Simulation summary

Q: What does PBEsol ΔSCF on r²SCAN geometries give for the Hf_{In}-V_{Ga} complex in monoclinic InGaZnO4 (P2/m) (Ga and Zn ordered in rows, charge -2, on the In site with 6 O at 2.15 to 2.21 Å, atom: O with 1 Ga at 1.80 Å and 2 Zn at 1.88 to 2.01 Å, 2.2 Å from the defect) (remark: such values missed their lab check)?
A: The O 1s binding energy shift with respect to the corresponding site in the pristine bulk is -1.74 eV and the O 1s BE shift referenced to the mean over O sites in the pristine host is -1.48 eV.